First-principles data

- HCdOF [Pmn21], (100) surface, 12.1 Å film: DFT-HSE06 computed Eg 3.9 eV